DFT results

Compound	Symmetry	Method	Result
monoclinic Ag₂HgSnTe₃S	Cm, #8	the study of doping limits (r2SCAN+rVV10, against HSE06's band edges)	n-type doping limit below the conduction-band bottom 0.06 eV; p-type doping limit above the valence-band top 0.14 eV
rhombohedral Zn₅Se₄S	R3m, #160	the study of doping limits (r2SCAN+rVV10, against HSE06's band edges)	n-type doping limit below the conduction-band bottom 0.01 eV; p-type doping limit above the valence-band top -0.53 eV; lower doping limit -0.53 eV
orthorhombic Cu₂HgGeTe₂S₂	Fmm2, #42	the study of doping limits (r2SCAN, against HSE06's band edges)	n-type doping limit below the conduction-band bottom 0.071 eV; p-type doping limit above the valence-band top -0.11 eV
tetragonal Ag₂MgGeSe₄	I-4, #82	the study of doping limits (r2SCAN+rVV10, against HSE06's band edges)	n-type doping limit below the conduction-band bottom 0.409 eV; p-type doping limit above the valence-band top 0.30 eV
hexagonal ErInO₃	-	the study of doping limits (r2SCAN, against HSE06's band edges)	n-type doping limit below the conduction-band bottom -1.00 eV; p-type doping limit above the valence-band top 0.97 eV
AgAsO3	R-3	the study of doping limits (r2SCAN, against HSE06's band edges)	n-type doping limit below the conduction-band bottom 0.208 eV
hexagonal SrAgP	P6₃/mmc, #194	the study of doping limits (r2SCAN, against HSE06's band edges)	n-type doping limit below the conduction-band bottom 0.57 eV; p-type doping limit above the valence-band top -1.37 eV; lower doping limit -1.37 eV
monoclinic silver diphosphide	P2₁/c, #14	the study of doping limits (r2SCAN, against HSE06's band edges)	n-type doping limit below the conduction-band bottom 0.41 eV; p-type doping limit above the valence-band top -1.22 eV; lower doping limit -1.22 eV